Computed values

(010)-oriented Al₄NiMg surface (Cmcm), spin-restricted
functional: DFT-r2SCAN
surface energy γ: 1.2 J/m²

V₆SnO₁₂ (R3̄)
functional: DFT-r2SCAN
formation energy: -2.5 eV/atom

kyanite (Al₂SiO₅)
functional: DD-r²SCANH
calculated energy gap: 9.9 eV
observed: band gap 9.4 eV (kyanite, 300 K, normal-incidence specular reflectance)

InY₂Se (R3̄m), neutral In-site vacancy, indium-rich environment
functional: r²SCAN+rVV10
defect formation enthalpy ΔHf: 2.1 eV